amorphous InGaZnO4 of low density (5.24 g/cm³), Zn atom (bonded to 4 O; 3.62 Å from the defect) at an O vacancy holding one H (charge +1; as H on metal; the missing O was bonded to 2 In and 1 Zn; nearest metals In at 2.0 Å, In at 2.1 Å, Zn at 2.2 Å, Zn at 3.1 Å and Ga at 3.2 Å)
functional: r2SCAN meta-GGA
remark: such values missed their lab check; a learned potential made the glass
C_Q(⁶⁷Zn): 24.4 MHz
asymmetry parameter η of the electric field gradient tensor: 0.52